gas-phase dissociative ionization e⁻ + IrCp(CO)(N2) → Ir(CO)(N2) + Cp⁺ + 2 e⁻
functional: B2GP-PLYP-D3(BJ)//ωB97X-D3(BJ)
remark: not checked against measurements
thermochemical threshold at 0 K: 11.90 eV

TaF3⁻ + NH2 channel of dissociative attachment to TaF3(NH2) in the gas phase
functional: B2GP-PLYP-D3(BJ)//ωB97X-D3(BJ)
remark: not checked against measurements
thermochemical threshold at 0 K: 2.98 eV

gas-phase electron-impact dissociative ionization SnOCl2 + e⁻ → Cl⁺ + SnOCl + 2e⁻
functional: CCSD(T)//ωB97X-D3(BJ)
remark: not checked against measurements
thermochemical threshold at 0 K: 15.84 eV

the gas-phase dissociative electron attachment e⁻ + InMeF → InMe⁻ + F
functional: PBE0-D3(BJ)//ωB97X-D3(BJ)
remark: not checked against measurements
thermochemical threshold at 0 K: 3.40 eV

gas-phase electron-impact dissociative ionization Ir(PH3) + e⁻ → Ir⁺ + PH3 + 2e⁻
functional: CCSD(T)//ωB97X-D3(BJ)
remark: not checked against measurements; a ground state's spin is unsure
thermochemical threshold at 0 K: 10.85 eV

gas-phase dissociative ionization e⁻ + RuEt(CO)2 → RuEt(CO)⁺ (rearranged) + CO + 2 e⁻
functional: PBE0-D3(BJ)//ωB97X-D3(BJ)
remark: not checked against measurements; a ground state's spin is unsure
thermochemical threshold at 0 K: 9.05 eV

dissociative ionization of gas-phase SiHFI by electron impact to give SiHF⁺ + I + 2e⁻
functional: r²SCAN-D4//ωB97X-D3(BJ)
remark: not checked against measurements
thermochemical threshold at 0 K: 11.49 eV

gas-phase dissociative electron attachment e⁻ + ZnH(NEt2) → Zn(NEt2) + H⁻
functional: B2GP-PLYP-D3(BJ)//ωB97X-D3(BJ)
remark: not checked against measurements
thermochemical threshold at 0 K: 2.92 eV

dissociative electron attachment to gas-phase POBr3 yielding O⁻ and PBr3
functional: PBE0-D3(BJ)//ωB97X-D3(BJ)
remark: not checked against measurements
thermochemical threshold at 0 K: 3.63 eV

the gas-phase ion-pair formation e⁻ + Ta(NtBu)(NMe2) → Ta(NMe2)⁻ + NtBu⁺ (rearranged) + e⁻
functional: B2GP-PLYP-D3(BJ)//ωB97X-D3(BJ)
remark: not checked against measurements
thermochemical threshold at 0 K: 12.21 eV

the gas-phase dissociative electron attachment e⁻ + HfF2(NMe2)2 → HfF2(NMe2)⁻ + NMe2
functional: PBE0-D3(BJ)//ωB97X-D3(BJ)
remark: not checked against measurements
thermochemical threshold at 0 K: 3.23 eV

dissociative ionization of gas-phase NbCl5(AsH3) by electron impact to give NbCl4(AsH3)⁺ + Cl + 2e⁻
functional: r²SCAN-D4//ωB97X-D3(BJ)
remark: not checked against measurements
thermochemical threshold at 0 K: 10.37 eV